## Hf<sub>3</sub>S<sub>2</sub>Se<sub>2</sub>Te<sub>2</sub> (C2/m, #12)
PBE+D3(BJ) results
density of states N(E) averaged over approximately E<sub>F</sub> ± 0.2 eV: 0.150 states/eV per atom

## Cu<sub>2</sub>Au (11-20) surface (P-3m1, #164), slab thickness = 7.0 Å
DFT-PBE results
remark: doubtful
density of states N(E) averaged over approximately E<sub>F</sub> ± 0.2 eV: 0.288 states/eV per atom

## CuAgO<sub>2</sub> (010) surface (C2/m, #12), slab thickness = 7.1 Å
DFT (LDA) results
density of states N(E) averaged over approximately E<sub>F</sub> ± 0.2 eV: 0.704 states/eV per atom

## CoMn (11-20) surface (P-6m2, #187), slab thickness = 4.9 Å
DFT-r2SCAN results
density of states N(E) averaged over approximately E<sub>F</sub> ± 0.2 eV: 0.903 states/eV per atom
spin polarization near E<sub>F</sub>: -46.26 %
maximum atom-resolved spin moment: 3.769 μB

## C54 TiGe<sub>2</sub> (010) surface, slab thickness = 10.7 Å
DFT-PBEsol results
density of states N(E) averaged over approximately E<sub>F</sub> ± 0.2 eV: 0.526 states/eV per atom

## Au3Cu (Pm-3m), (111) surface, 6.9 Å film
DFT-PBE results
density of states N(E) averaged over approximately E<sub>F</sub> ± 0.2 eV: 0.430 states/eV per atom

## FeCo (010) surface (Cmme, #67), slab thickness = 7.9 Å
DFT-r2SCAN results
density of states N(E) averaged over approximately E<sub>F</sub> ± 0.2 eV: 0.669 states/eV per atom
spin polarization near E<sub>F</sub>: -63.41 %
maximum atom-resolved spin moment: 2.892 μB

## 3R-TaSe2 (R3m), sheet, 2 layers
DFT-PBEsol results
density of states N(E) averaged over approximately E<sub>F</sub> ± 0.2 eV: 0.789 states/eV per atom

## Ru<sub>2</sub>NbTi (P4/mmm, #123)
DFT-PBE results
density of states N(E) averaged over approximately E<sub>F</sub> ± 0.2 eV: 0.742 states/eV per atom
Fermi velocity averaged over the Fermi surface: 3.572 10⁵ m/s

## W<sub>2</sub>CO (11-20) surface (P3m1, #156), slab thickness = 5.9 Å
DFT-PBEsol results
density of states N(E) averaged over approximately E<sub>F</sub> ± 0.2 eV: 0.403 states/eV per atom

## Cu2Sb-type AlMnGe (100) surface (P4/nmm, #129), slab thickness = 3.8 Å
DFT-PBEsol results
density of states N(E) averaged over approximately E<sub>F</sub> ± 0.2 eV: 0.823 states/eV per atom
spin polarization near E<sub>F</sub>: -43.49 %
maximum atom-resolved spin moment: 2.852 μB

## CsCl-type AlRu (110) surface, slab thickness = 4.2 Å
DFT-PBE results
density of states N(E) averaged over approximately E<sub>F</sub> ± 0.2 eV: 1.585 states/eV per atom

## WSiC<sub>2</sub> (P3m1, #156)
DFT-PBEsol results
density of states N(E) averaged over approximately E<sub>F</sub> ± 0.2 eV: 0.386 states/eV per atom

## TaGe2 (P6222), (0001) surface, 9.0 Å film
rVV10 results
density of states N(E) averaged over approximately E<sub>F</sub> ± 0.2 eV: 0.683 states/eV per atom

## TaAsCl (R3m, #160), isolated sheet, 2-layer
DFT-r2SCAN results
density of states N(E) averaged over approximately E<sub>F</sub> ± 0.2 eV: 0.457 states/eV per atom

## TiGeSi (001) surface (C2/c, #15), slab thickness = 8.6 Å
revPBE results
density of states N(E) averaged over approximately E<sub>F</sub> ± 0.2 eV: 0.802 states/eV per atom

## AuSrSi<sub>3</sub> (I4mm, #107)
r²SCAN+D3(BJ) results
density of states N(E) averaged over approximately E<sub>F</sub> ± 0.2 eV: 0.228 states/eV per atom

## Al<sub>4</sub>Ni<sub>3</sub> (110) surface (C2/m, #12), slab thickness = 10.8 Å
DFT-PBE results
density of states N(E) averaged over approximately E<sub>F</sub> ± 0.2 eV: 0.539 states/eV per atom

## TaNb2CN2 (Immm), (001) surface, 18.9 Å film
DFT-PBE results
remark: doubtful
density of states N(E) averaged over approximately E<sub>F</sub> ± 0.2 eV: 0.442 states/eV per atom

## Si<sub>2</sub>CGe (R3m, #160)
DFT-PBEsol results
density of states N(E) averaged over approximately E<sub>F</sub> ± 0.2 eV: 0.214 states/eV per atom

## AlBa<sub>2</sub>As (010) surface (Amm2, #38), slab thickness = 12.7 Å
DFT-PBE results
density of states N(E) averaged over approximately E<sub>F</sub> ± 0.2 eV: 0.805 states/eV per atom

## Au (Im-3m), (110) surface, 9.2 Å film
PBE+rVV10L results
remark: doubtful
density of states N(E) averaged over approximately E<sub>F</sub> ± 0.2 eV: 0.311 states/eV per atom

## AuCoSi<sub>2</sub> (100) surface (Pmn2<sub>1</sub>, #31), slab thickness = 7.0 Å
DFT-PBE results
density of states N(E) averaged over approximately E<sub>F</sub> ± 0.2 eV: 0.575 states/eV per atom

## CrNbC2 (P-6m2), (11-20) surface, 8.7 Å film
DFT-r2SCAN results
remark: doubtful
density of states N(E) averaged over approximately E<sub>F</sub> ± 0.2 eV: 0.637 states/eV per atom